1. HfZrO2STe [P21]: GGA-PBEsol (remark: doubtful: it includes the strain energy of another functional's geometry) mixing energy relative to Zr2O2STe and Hf2O2STe in the P21 structure -0.401 meV/atom